Within HLE16, SrSiAsP (I2<sub>1</sub>2<sub>1</sub>2<sub>1</sub>, no. 24) (remark: doubtful) is found to have an electron effective mass of 0.49 mₑ.

Sr<sub>2</sub>InRh<sub>3</sub>O<sub>8</sub> (R3m, no. 160) was studied in r2SCAN, where its electron effective mass equals 1.07 mₑ.

CuCd<sub>2</sub>GaSe<sub>4</sub> (I-4, no. 82) was studied in HSE12s, where its electron effective mass equals 0.12 mₑ.

H<sub>4</sub>CrO<sub>2</sub>Br<sub>2</sub> (C2/m, no. 12) was studied in HSE06 (remark: doubtful: it relaxed to a cell whose proportions differ from the given one's by over 8%), where its electron effective mass equals 1.08 mₑ.

Cu2ZnCl4 (P-42m) was studied in revTPSS, where its electron effective mass equals 0.34 mₑ.

Within r2SCAN, Al4P2BiSb (P-4m2) is found to have an electron effective mass of 0.26 mₑ.

TlCu<sub>2</sub>NbS<sub>4</sub> (Ama2, no. 40) was studied in r2SCAN (remark: doubtful), where its electron effective mass equals 0.98 mₑ.

K<sub>2</sub>PbSnP<sub>2</sub> (P3m1, no. 156) was studied in PBEsol, where its electron effective mass equals 0.12 mₑ.

Within r²SCAN+D3(BJ)-ATM, ZnGa<sub>6</sub>SiN<sub>8</sub> (P-42m, no. 111) is found to have an electron effective mass of 0.20 mₑ.

Within HSE06+D3(BJ), Sn<sub>2</sub>GeSe<sub>6</sub> (R-3, no. 148) is found to have an electron effective mass of 0.27 mₑ.

Ba<sub>3</sub>BeN<sub>2</sub>O (P4/mmm, no. 123) was studied in r2SCAN, where its electron effective mass equals 0.53 mₑ.

Within LDA, CaAg<sub>2</sub>SnSe<sub>4</sub> (I-4, no. 82) is found to have an electron effective mass of 0.09 mₑ.

CsRbNaP (P6<sub>3</sub>mc, no. 186) was studied in PBEsol, where its electron effective mass equals 0.14 mₑ.

Within SCAN, ordered Rb<sub>1.5</sub>K<sub>0.5</sub>O (P-4m2, no. 115) is found to have an electron effective mass of 0.37 mₑ.

Within optB86b-vdW, RbCaSbBr<sub>6</sub> (P312, no. 149) is found to have an electron effective mass of 0.90 mₑ.

Within HSE06, BaNiZnBr<sub>6</sub> (P312, no. 149) (remark: doubtful) is found to have an electron effective mass of 3.45 mₑ.